Calculated properties

| compound | symmetry | system | method | result |
|---|---|---|---|---|
| ZrTi2VSi4 | Pmmm | at 3 GPa | DFT-r2SCAN | d_max from Si to its first coordination shell 2.938 Å; volumetric strain -2.153 % |
| ordered CoGe0.5Si0.5 | P21, No. 4 | under uniaxial strain of +1.2% in the [001] direction | DFT-PBEsol | d_max from Si to its first coordination shell 2.818 Å; avg. transverse strain εT -0.352 % |
| PdNi7Ge4Si4 | Pm, No. 6 | +2.25% isotropic strain within the (001) plane | DFT-PBE | d_max from Si to its first coordination shell 2.686 Å; (001) out-of-plane strain -2.477 % |
| YLuSi2O7 | C2, No. 5 | under uniaxial strain of +1% in the [001] direction | DFT-PBEsol | d_max from Si to its first coordination shell 1.644 Å; avg. transverse strain εT -0.333 % |
| NiSi (nickel monosilicide) | Pmmn, No. 59 | -2.4% isotropic strain within the (100) plane | DFT-PBEsol | d_max from Si to its first coordination shell 2.384 Å; (100) out-of-plane strain 4.709 % |
| NbTi3C2Si2 | Pmm2, No. 25 | - | DFT-PBEsol | d_max from Si to its first coordination shell 3.020 Å |
| TaTi3Si4 | Pmmm, No. 47 | under uniaxial strain of -1% in the [001] direction | DFT-PBEsol | d_max from Si to its first coordination shell 2.891 Å; avg. transverse strain εT 0.454 % |
| Ti2V2Si3Ge | Pm | +1% uniaxial strain along [010] | DFT-r2SCAN | d_max from Si to its first coordination shell 2.792 Å; avg. transverse strain εT -0.332 % |
| FeB-type TiSi | Pnma | +1% uniaxial strain along [010] | DFT-PBEsol | d_max from Si to its first coordination shell 2.731 Å; avg. transverse strain εT -0.285 % |
| sinoite (disilicon dinitride oxide) | - | under uniaxial strain of +3% in the [010] direction | DFT-PBE | d_max from Si to its first coordination shell 1.755 Å; avg. transverse strain εT -0.555 % |
| orthorhombic platinum silicide | Pnma, No. 62 | -3.6% isotropic strain within the (001) plane | DFT-PBE | d_max from Si to its first coordination shell 2.775 Å; (001) out-of-plane strain 3.747 % |
| IrPdNi2Si2Ge2 | Pm, No. 6 | -1.5% isotropic strain within the (001) plane | DFT-PBEsol | d_max from Si to its first coordination shell 2.698 Å; (001) out-of-plane strain 1.632 % |
| ordered NiGe0.5Si0.5 | Pmm2, No. 25 | under uniaxial strain of +0.8% in the [100] direction | DFT-PBE | d_max from Si to its first coordination shell 2.775 Å; avg. transverse strain εT -0.369 % |
| Sn4GeSi7 | Cm, No. 8 | under uniaxial strain of +2% in the [010] direction | DFT-r2SCAN | d_max from Si to its first coordination shell 2.622 Å; avg. transverse strain εT -0.442 % |
| TiNbSi4 | Amm2 | -3% biaxial strain in the (001) plane | DFT-PBE | d_max from Si to its first coordination shell 2.822 Å; (001) out-of-plane strain 2.514 % |
| ordered Hf0.5Ti0.5Si2 | Amm2, No. 38 | - | DFT-PBEsol | d_max from Si to its first coordination shell 2.770 Å |